Simulation summary

1. clean Cu(111), surface Cu atom (bonded to 9 Cu, and to C of the adsorbate; 0.2 Å above the adsorbate-free surface's top heavy atom; one of 2 alike) beside intact adsorbed tricarbonyl(1,3-cyclohexadiene)ruthenium, θ = 1.14 nm⁻²: r2SCAN ΔSCF on r2SCAN+rVV10 geometries (remark: its lab check passed, but had no case like this; partly dissociated, with a bond stretched by over 18%; at best metastable, as a reacted form is lower) Cu 2p3/2 binding energy (referenced to the Fermi level, calibrated to one measured line) 932.89 eV, Cu 2p3/2 chemical shift referenced to the substrate's own Cu 2p3/2 line 0.09 eV, Cu 2p3/2 initial-state shift vs. the substrate line 0.13 eV, final-state contribution to the Cu 2p3/2 core-level shift relative to the substrate peak -0.04 eV
2. Cu2O(111) (clean surface), surface Cu atom (bonded to O; 1.2 Å below the adsorbate-free surface's top heavy atom) beside reacted AlMe2(OiPr) (split into C4H10AlO (on Cu and O) and CH3 (on O)), θ = 0.81 nm⁻²: r2SCAN ΔSCF on r2SCAN+rVV10 geometries (remark: its lab check passed, but had no case like this; another termination may be more stable; the surface is metastable, as it has a lower form; includes a rearrangement of the slab; its calibration, in a metal, may not carry over; other products may be lower; less sure for a transition metal in a compound) Cu 2p3/2 core-level binding energy (CLBE, from the surface's pre-adsorption vacuum level, aligned to one measured peak) 937.47 eV